Calculated properties

compound	symmetry	functional	result
ZnCu3Sr2As4	P-4m2	r2SCAN meta-GGA	electrons per atom (filled shells, Cu 3d) 9.8; band centre from the Fermi level (filled shells, Cu 3d) -3.20 eV; electrons per atom (filled shells, Zn 3d) 10; band centre from the Fermi level (filled shells, Zn 3d) -7.98 eV; electrons per atom (filled shells, As 4s) 1.8; band centre from the Fermi level (filled shells, As 4s) -11.30 eV
NaUO6As	P-1	r2SCAN meta-GGA	mean Bader charge (Na) 0.91 e; mean Bader charge (U) 3.09 e; mean Bader charge (As) 2.87 e; mean Bader charge (O) -1.14 e
VCoTlS3	P21/m	r2SCAN meta-GGA	net magnetic moment 0.00 μB/atom
Rh4MgSc3	R-3m	r2SCAN meta-GGA	states at the Fermi level per eV per atom of its element (Sc 3d) 0.35; states at the Fermi level per eV per atom of its element (Rh 4d) 0.12
AuPtMg2Sr	I4mm	r2SCAN meta-GGA	states at Fermi level with spin-orbit coupling 0.38 per eV per atom
RbK2ScV2O8	P-3m1	HSE06 hybrid DFT	calculated band gap 4.72 eV
Sr3AlHO4	I4/mcm	r2SCAN meta-GGA	electron density of states mass 1.9 m_e; effective density of conduction states at 300 K 6.4e+19 per cm³; distance to the next conduction band 0.04 eV; hole mass 2.4 m_e; hole density of states mass 4.9 m_e; effective density of valence states at 300 K 2.8e+20 per cm³
Sc2MgIr3	Cmmm	r2SCAN meta-GGA	quadrupole coupling size (Mg) 1.31 MHz; highest NQR line (Mg) 0.389 MHz
CoMg3Y4	P4/mmm	r2SCAN meta-GGA	states at the Fermi level per eV per atom of its element (Y 4d) 1.01; states at the Fermi level per eV per atom of its element (Co 3d) 0.15
Y3Se4	C2/m	r2SCAN+rVV10	states at the Fermi level per eV per atom of its element (Y 4d) 0.68; states at the Fermi level per eV per atom of its element (Se 4p) 0.049
Mn6YAs4	P-6m2	r2SCAN meta-GGA	states at the Fermi level 0.39 per eV per atom
LaPd10Pt2	Fmmm	r2SCAN meta-GGA	mean Bader charge (La) 1.76 e; mean Bader charge (Pd) -0.11 e; mean Bader charge (Pt) -0.31 e
In2Rh2Mg	Imma	r2SCAN meta-GGA	electrons per atom (filled shells, Rh 4d) 8.6; band centre from the Fermi level (filled shells, Rh 4d) -2.25 eV; electrons per atom (filled shells, In 5s) 1.1; band centre from the Fermi level (filled shells, In 5s) -6.06 eV; electrons per atom (filled shells, In 5p) 2.1; band centre from the Fermi level (filled shells, In 5p) -3.28 eV
AgAu2Zn5	I4/mmm	r2SCAN meta-GGA	mean Bader charge (Ag) -0.28 e; mean Bader charge (Au) -0.73 e; mean Bader charge (Zn) 0.35 e
Sn6Fe6Ho	Immm	r2SCAN meta-GGA	electrons per atom (filled shells, Ho 5d) 2.6; band centre from the Fermi level (filled shells, Ho 5d) -2.95 eV; electrons per atom (filled shells, Fe 3d) 6.8; band centre from the Fermi level (filled shells, Fe 3d) -2.88 eV; electrons per atom (filled shells, Sn 5s) 1.4; band centre from the Fermi level (filled shells, Sn 5s) -8.10 eV
AlPd4	P213	r2SCAN meta-GGA	formation energy -0.52 eV/atom
AgK2AsBr6	R-3	r2SCAN+rVV10 shifted to the HSE06 gap	refractive index at 589 nm (across c) 2.59; refractive index at 589 nm (along c) 2.63
AlCo2Nd2	Immm	r2SCAN meta-GGA	elastic constant (C44) 22.3 GPa; elastic constant (C55) 15.8 GPa; elastic constant (C66) 32.2 GPa
AmFrI3	Cmcm	r2SCAN+rVV10	effective density of valence states at 300 K 3e+20 per cm³; distance to the next valence band of its spin 0.00 eV; distance to the valence top of the other spin 2.74 eV
Ru5MgSi4	P4/mmm	r2SCAN meta-GGA	plasma frequency 5.34 eV; rms Fermi velocity 6.49 ×10⁵ m/s; resistivity times mean free path 13.1 ×10⁻¹⁶ Ω m²; lowest plasma frequency 3.11 eV; highest plasma frequency 6.16 eV; resistivity times mean free path along best axis 10.1 ×10⁻¹⁶ Ω m²
CuCs2Br3	C2/c	r2SCAN+rVV10	mean Bader basin volume (Cs) 38.3 Å³; mean Bader basin volume (Cu) 17.3 Å³; mean Bader basin volume (Br) 39.8 Å³
La4SiSb2	I-42d	r2SCAN+rVV10	mean Bader charge (La) 1.33 e; mean Bader charge (Si) -1.94 e; mean Bader charge (Sb) -1.70 e
OsCs5O6	C2/m	r2SCAN meta-GGA	mean Bader charge (Cs) 0.83 e; mean Bader charge (Os) 2.71 e; mean Bader charge (O) -1.15 e
Zr2Pd3	I4/mmm	r2SCAN meta-GGA	interband ε2 (0.5 eV) 45; interband ε2 (0.75 eV) 44; interband ε2 (1 eV) 30; interband ε2 (1.25 eV) 20; interband ε2 (1.5 eV) 12; interband ε2 (2 eV) 9.1